Cs2Ag4BrCl5 [Amm2] by r2SCAN → enthalpy of mixing ΔH_mix from the Cmcm end members CsAg₂Br₃ and CsAg₂Cl₃ 0.273 meV atom⁻¹